Crystal; Space group; Case; Functional; Remark; Result; experimental value
PbSi₇C₂; Cm; -; DFT (PBEsol); -; theoretical bandgap 0.00 eV; -
Y₃Rh₂ZnAu₂; Ama2; +3% shear strain between [100] and [001]; DFT (r2SCAN); -; "electronic density of states near the Fermi level (within about 0.4 eV) 0.559 states/eV per atom; strain energy 2.495 meV/atom; shear component of the stress tensor 1.283 GPa"; -
MnSnSb2O8; Cmmm; -; DFT (r2SCAN); not the ground state; "electronic density of states near the Fermi level (within about 0.4 eV) 0.156 states/eV per atom; spin polarization around the Fermi energy 89.01 %; Hill-averaged shear modulus GH 82.86 GPa; E_Hill 216.1 GPa; largest local magnetic moment (spin contribution) 4.251 μ_B; ν_VRH 0.304"; -
MgZnTe₂; Pmn2₁; +3% uniaxial strain along [100]; DFT (PBEsol); -; average volume per atom 30.8 Å^3/atom; -
WTeO₆; P2/m; -; DFT (r2SCAN); -; CBM effective mass 0.46 m_e; -
Ag₂ZnSnS₄; P4̄2c; -; mBEEF; doubtful: it includes the strain energy of another functional's geometry; formation energy per atom -0.45 eV/atom; -
Eu2O3; P-3m1; on the lattice of Lu2O3; TM; -; net magnetization 2.40 μB per atom; -
RbCrI3; C2/m; spins alternating (001) planes; TPSSh; -; largest local magnetic moment (spin contribution) 3.698 μ_B; -
SrCuSF; P4/nmm; -; DFT (r2SCAN); -; 50th-percentile optical transition energy 6.815 eV; -
KSrHgSb; P-43m; -; hybrid DFT (HSE06); doubtful: it includes the strain energy of another functional's geometry; formation energy per atom -0.71 eV/atom; -
cubic perovskite SrTiO₃; -; -2.4% biaxial strain in the (111) plane; GW (G₀W₀@r2SCAN); -; theoretical lowest direct bandgap 3.737 eV; unstrained SrTiO3 (cubic perovskite, Pm-3m): smallest direct gap = 3.75 eV
HfZr2Pt4As4; I-42m; -; hybrid DFT (HSE06); -; formation energy per atom -1.02 eV/atom; -
Ba₃Sn₂O₇; Cmmm; -2.4% biaxial strain in the (100) plane; MACE-MPA-0 (machine-learned potential); -; average volume per atom 16.0 Å^3/atom; -
CrAu₃; P6₃/mmc; spins parallel; WC; -; net magnetization 1.05 μB per atom; -
TiNbMoAl₂; P1̄; -1% uniaxial strain along [001]; DFT (PBEsol); -; average volume per atom 15.8 Å^3/atom; -
NbGa; Pnma; -; PET-OMat-S (machine-learned potential); -; average volume per atom 16.9 Å^3/atom; -